## GaIn3SeTe3 (Pm)
MACE-MPA-0+D3(BJ) (machine-learned potential) results
G_VRH: 11.99 GPa
Hill Young's modulus EH: 30.38 GPa
ω_max(Γ) of the simulation cell: 234.2 cm-1
mixing energy relative to In3GaSe4 and In3GaTe4 in the R3m structure: 12.34 meV atom⁻¹
Hill-averaged Poisson ratio: 0.267

## YTi2Ir2, (100) film, about 8 Å thick (on the ordered crystal's own axes), with Pt for the outermost Ir
DFT-r2SCAN results
remark: doubtful
work function Φ: 3.76 eV

## MgY2HfO6 (R3), P substituting for O (site 1 of 2), 1 in 24
DFT-PBEsol results
cell spin magnetic moment: 1 Bohr magnetons
maximum atom-resolved spin moment: 0.361 Bohr magnetons

## Sr2ZrTiO6 (strontium zirconium titanium oxide) (I4/m), (100) slab, 8.4 Å thick
MACE-MPA-0 (machine-learned potential) results
specific surface energy: 0.95 J/m^2

## BaPt4Ge12 (barium platinum germanide) (Im-3), aluminum incorporated on the germanium sublattice, 4.17% Al doping
HSE12s results
average DOS within approximately ±0.4 eV of the Fermi level: 0.406 states/eV per atom

## Ge2Ni3Pt3Si4 (Pmm2), aluminum incorporated on the silicon sublattice (site 3 of 4), sublattice concentration 1/16
DFT-r2SCAN results
average DOS within approximately ±0.4 eV of the Fermi level: 0.249 states/eV per atom

## monoclinic aluminum niobate, gold incorporated on the niobium sublattice, sublattice concentration 1/6
DFT-r2SCAN results
remark: doubtful: two programs disagree under PBEsol
substitution energy: 12.93 eV

## Co2AgCu intermetallic (I4/mmm), (100) slab, 7.1 Å thick
HISS results
remark: doubtful: the cells may be in different spin or electronic states, so their differences needn't come from the stated change
net magnetization: 1.04 μB per atom

## Cu2FeAlO4 (copper iron aluminum oxide) (P-3m1), (10-10) slab, 4.9 Å thick
DFT-r2SCAN results
average distance from each atom to its closest neighbor: 1.835 angstrom
distance between the top and bottom atomic planes of the slab: 4.333 angstrom
shortest interatomic distance d_min: 1.806 angstrom

## AsGa8P7 (P3m1), neutral phosphorus monovacancy (site 6 of 7), calculated in a cell of 48 atoms
sX-LDA results
calculated energy of the lowest unoccupied state relative to the highest occupied state: 0.000 eV
cell spin magnetic moment: 1 Bohr magnetons
maximum atom-resolved spin moment: 0.120 Bohr magnetons

## TiNb4Mo5 intermetallic (P4/mmm), (101) slab, 12.5 Å thick
r2SCAN+SOC results
remark: doubtful: it includes the strain energy of another functional's geometry
specific surface energy: 2.96 J/m^2

## Hf2Ti2BiSb (hafnium titanium bismuth antimonide) (I4mm), cadmium incorporated on the antimony sublattice, sublattice concentration 1/5
r2SCAN+D3(BJ)-ATM+SOC results
average DOS within approximately ±0.4 eV of the Fermi level: 0.677 states/eV per atom

## rubidium oxide, (10-10) thin film, thickness ≈ 14 Å, Cs substituted for the outermost Rb
HSE12s results
ionization potential (IP): 2.39 eV

## C7Hf4NZr4 (Cm), neutral hafnium monovacancy (site 3 of 4), calculated in a cell of 48 atoms
DFT-HSE06 results
average DOS within approximately ±0.4 eV of the Fermi level: 0.228 states/eV per atom

## Mo2CrIr5 intermetallic (Amm2), neutral molybdenum antisite on the iridium site (site 2 of 3), 32-atom cell, chemical potentials of the pure elements
DFT-HSE06 results
remark: doubtful: it includes the strain energy of another functional's geometry
formation energy E_f: 0.88 eV

## Ti2Pt3Zn2 intermetallic (R-3m)
SevenNet-0 (machine-learned potential) results
volume per atom: 16.5 Å^3/atom

## V4CrFe3 (P4/mmm), neutral Cr vacancy, 32-atom cell
DFT-r2SCAN results
remark: doubtful
mean outward displacement of first-shell atoms from the defect site: -0.016 angstrom
largest host-atom relaxation distance: 0.044 angstrom

## lanthanum zirconate (Fd-3m), selenium incorporated on the oxygen sublattice (next to 4 La), sublattice concentration 1/28
SevenNet-0 (machine-learned potential) results
substitution energy: 5.90 eV

## AgInSn2 (P4/mmm), Pb substituting for Ag, 1 in 9
PET-OMat-S (machine-learned potential) results
substitution energy: 0.44 eV

## GaAl2As3 (gallium aluminum arsenide) (P3m1), silicon incorporated on the arsenic sublattice (next to 1 Al and 3 Ga), sublattice concentration 1/12
DFT-PBEsol results
remark: doubtful
cell spin magnetic moment: 0.188 Bohr magnetons
maximum atom-resolved spin moment: 0.020 Bohr magnetons

## W3VS4Se4 (P3m1), neutral W vacancy (next to 6 Se), 36-atom cell, from the pure elements
mBEEF results
remark: doubtful: it includes the strain energy of another functional's geometry
formation energy E_f: 5.16 eV

## Ti5WRu4 intermetallic (P4/mmm)
PET-OMAD-S (machine-learned potential) results
bulk modulus K: 201 GPa

## Ti2NbPd8 (C2/m), (001) surface, 18.0 Å film
DFT-PBEsol results
work function Φ: 4.12 eV

## Sc2NiAg intermetallic (P4/mmm), neutral silver antisite on the scandium site, calculated in a cell of 32 atoms
DFT-HSE06 results
average DOS within approximately ±0.4 eV of the Fermi level: 0.537 states/eV per atom

## Ba2Sr8Mg intermetallic (P4/mmm), neutral strontium monovacancy (site 2 of 3), calculated in a cell of 33 atoms
DFT-HSE06 results
average DOS within approximately ±0.4 eV of the Fermi level: 1.232 states/eV per atom

## NbV2Ga2 intermetallic, (001) thin film, t_film ≈ 10 Å, surface ∥ parent {110}_tet, W replacing the outermost V
HSE12s results
remark: doubtful: the cells may be in different spin or electronic states, so their differences needn't come from the stated change
work function Φ: 4.49 eV

## BaLaCuO4 (barium lanthanum copper oxide) (I4mm)
PBEsol+DMFT results
largest persistent d-electron local moment in the paramagnet: 0.178 Bohr magnetons
largest instantaneous d-electron local moment: 0.934 Bohr magnetons

## InBr2 (Pnna)
r2SCAN+SOC results
calculated Eg (direct): 2.937 eV

## YAuSi (yttrium gold silicide) (P-62m), (10-10) slab, 18.0 Å thick
HSE12 results
remark: doubtful: it includes the strain energy of another functional's geometry
specific surface energy: 1.65 J/m^2

## Ba2SrPt7B2 (C2/m), neutral B interstitial, 36-atom cell, from the pure elements
DFT-PBEsol results
formation energy E_f: 1.40 eV

## Se3TeZr2, neutral selenium monovacancy (site 3 of 3) in a sheet, calculated in a cell of 24 atoms
DFT-HSE06 results
calculated largest energy gap near the Fermi level: 1.309 eV
calculated energy of the lowest unoccupied state relative to the highest occupied state: 0.161 eV

## Au2Ag7 intermetallic (P-62m)
r2SCAN+SOC results
average DOS within approximately ±0.4 eV of the Fermi level: 0.262 states/eV per atom